Calculated properties

| Crystal | System | Functional | Remark | Change in the electron barrier on polarization switching (pointing away from the electrode minus toward it) [eV] |
|---|---|---|---|---|
| a shorted capacitor of wurtzite Zn0.67Mg0.33O (0001) between Re(0001) electrodes | 8 cation planes thick, ordered alloy with zigzag chains of the rarer cation, hcp Re strained to fit the film, single domain | LDA on r2SCAN+rVV10 geometries | the same calculation in r2SCAN+rVV10 missed its lab check; an interface reacted; a band edge is near the Fermi level in r2SCAN+rVV10, so carriers may spill into the film; includes any change in the interface's bonding | -0.77 |
| short-circuited NiSi2(111)/Al0.86B0.14N(0001)/NiSi2(111) capacitor with a wurtzite film and Si-terminated electrodes | 8 cation planes, ordered alloy with zigzag chains of the minority cation, fluorite-type NiSi2 strained to the film, abrupt single-domain model | PBEsol with a finer k-mesh on r2SCAN+rVV10 geometries | the same calculation in r2SCAN+rVV10 missed its lab check; the electrode is strained by up to 5.8%; an electrode reconstructed; includes any change in the interface's bonding | -0.61 |
| metal–ferroelectric–metal stack (P4mm PbTiO3 (001) film, RuAl (001) electrodes with Ru termination, short-circuited) | 16 cation planes thick, ending in TiO2 below and PbO above, CsCl-type RuAl strained to fit the film, abrupt single-domain model, at the top electrode | PBEsol with a finer k-mesh on r2SCAN+rVV10 geometries | the same calculation in r2SCAN+rVV10 missed its lab check; the electrode is strained by up to 8.0%; carriers spilled into the film in r2SCAN+rVV10, so barriers and fields reflect a pinned band edge, not the interface; includes any change in the interface's bonding | -0.10 |
| ferroelectric Pca2_1 Hf0.5Zr0.5O2(001) film sandwiched between Zr-terminated ZrB2(0001) electrodes under short-circuit conditions | 8 cation layers thick, ordered alloy, AlB2-type ZrB2 strained to match the film, abrupt interfaces, single domain, polarization relative to cubic fluorite | PBEsol with a finer k-mesh on r2SCAN+rVV10 geometries | the same calculation in r2SCAN+rVV10 missed its lab check; includes any change in the interface's bonding | 0.63 |